First-principles data

When Na₂BiSbO₆ (R3) ((0001) biaxial strain, ε = -0.5%) is calculated with SCAN, the volume is 13 Å³/atom. When titanium monoaluminide (P6̄m2) ((112̄0) biaxial strain, ε = +0.8%) is calculated with DFT (r2SCAN) (remark: without LO-TO splitting), the top optical phonon is 344 cm-1. When CsCl-type lithium auride is calculated with DFT (LDA), the density of states within about 0.2 eV of the Fermi level is 0.244 states/eV per atom and the mean Fermi velocity is 11.27 10⁵ m/s. When CoNiF₄ (Cmmm) is calculated with DFT (PBE), the largest spin moment on one atom is 2.571 μB. When TaMo₃ (I4/mmm) is calculated with AM05, the density of states within about 0.4 eV of the Fermi level is 0.500 states/eV per atom. We ran DFT (LDA) on a nanosheet of gallium monosulfide and found that its ionization energy is 6.0 eV. When Sr₃LaTa₃O₁₂ (R3m) is calculated with WC (remark: doubtful: it includes the strain energy of another functional's geometry), the energy of formation is -3.1 eV/atom. We ran DFT (LDA) on GeSb (Fm-3m) and found that its volume is 23 Å³/atom. When MnFe₃Pd₂Pt₂ (P4mm) (ε_[001] = -2.4%, uniaxial) is calculated with PET-OMat-S (machine-learned potential), the volume is 14 Å³/atom. When Cu3Au-type TiZn₃ (in the TiPd₃ lattice) is calculated with SevenNet-l3i5 (machine-learned potential), the longitudinal speed of sound in a polycrystal is 4.693 km/s, the transverse speed of sound in a polycrystal is 2.320 km/s and the elastic Debye temperature is 313.2 K. When HfNbGe2O8 (P-4m2) is calculated with DFT (LDA), the theoretical band gap is 0.0 eV. We ran DFT (PBEsol) on BiAlPAs (P3m1) (in the InAlPAs lattice) (remark: without LO-TO splitting) and found that its top optical phonon is 442 cm-1. When K₂TaNbO₆ (Fm3̄m) is calculated with vdW-DF-cx, the theoretical band gap is 1.7 eV. As measured, KTa0.5Nb0.5O3 (alloy) has a band gap of 3.6 eV. When HfZrTi₂O₈ (Pm) (+3% strain along the [010] axis, no transverse cell relaxation) is calculated with WC (remark: doubtful), the hole mass (harmonic mean over directions) is 2.140 m_e. We ran DFT (PBEsol) on GaAlNBi (Pmm2) and found that its volume is 19 Å³/atom. When Pb₆SnS₇ (R3̄m) (external pressure of 1.5 GPa) is calculated with DFT (PBE) (remark: doubtful: the gap is so narrow that the bands may be inverted), the mean electron mass is 0.13 m_e.